Computed values

r²SCAN gives β-gallium selenide in P6₃/mmc (temperature: 600, carriers: electrons, doping: 19) a mobility of electrons at 600 K by AMSET along the second-best axis of 60 cm²/(V s), a share of polar phonons in the pure crystal's scattering of electrons at 600 K of 91 %, a rate at which polar phonons scatter electrons in the pure crystal at 600 K of 76.0 per ps, a mobility with 10¹⁹ electrons per cm³ at 600 K by AMSET of 41 cm²/(V s), a conductivity with 10¹⁹ electrons per cm³ at 600 K by AMSET of 66 S/cm and a peak power factor with electrons at 600 K by AMSET along the best axis of 43.8 μW/(cm K²).
r²SCAN gives trigonal AlGeTe₃ in P3̄1m (temperature: 600, carriers: electrons, doping: 19) a mobility of electrons at 600 K by AMSET along the second-best axis of 50 cm²/(V s), a share of polar phonons in the pure crystal's scattering of electrons at 600 K of 86 %, a rate at which polar phonons scatter electrons in the pure crystal at 600 K of 67.2 per ps, a mobility with 10¹⁹ electrons per cm³ at 600 K by AMSET of 33 cm²/(V s), a conductivity with 10¹⁹ electrons per cm³ at 600 K by AMSET of 53 S/cm and a peak power factor with electrons at 600 K by AMSET along the best axis of 49.3 μW/(cm K²).